Experiment gives Bi (amorphous) a superconducting temperature of 6.11 K. According to anisotropic Eliashberg theory in r2SCAN, bismuth (P-3m1) has a superconducting temperature by anisotropic Eliashberg theory in r2SCAN of 0.0 K.